Simulation summary

At the PBEsol ΔSCF on r2SCAN+rVV10 geometries level, a surface Si atom (bonded to 3 Si, and to Si of the adsorbate; 0.2 Å below the adsorbate-free surface's top heavy atom) beside the adsorbed product of the step SiMe3(NMe2) → SiMe3* + NMe2* on clean (100) surface of silicon with p(2×2) ordering of buckled dimers (coverage 0.85 × 10¹⁴ cm⁻²) (remark: its lab check passed, but had no case like this; the product may have lower forms) shows a Si 2p3/2 core ionization energy (relative to the vacuum level of the surface with no adsorbate, calibrated using one experimental peak) of 104.28 eV and a Si 2p3/2 relative binding energy (substrate line set to zero) of -0.06 eV.

According to r2SCAN ΔSCF on r2SCAN+rVV10 geometries, a surface Si atom (bonded to 2 O and C, and to O of the adsorbate; 1.8 Å below the adsorbate-free surface's top heavy atom) beside reacted hexafluoroacetylacetone (enol) (turned into C6H5F6O2 (with CH3 from the slab, on Si)) on amorphous SiO<sub>2</sub> with 4.1 Si-CH<sub>3</sub> groups/nm² (coverage 0.69 × 10¹⁴ cm⁻²) (remark: its lab check passed, but had no case like this; one small patch, and a learned potential made the glass; other products may be lower) has a Si 2p3/2 core ionization energy (relative to the vacuum level of the surface with no adsorbate, calibrated using one experimental peak) of 107.50 eV, a Si 2p3/2 relative binding energy (substrate line set to zero) of -0.59 eV, an initial-state contribution to the Si 2p3/2 core-level shift relative to the substrate peak of -0.42 eV and a final-state contribution to the Si 2p3/2 core-level shift relative to the substrate peak of -0.17 eV.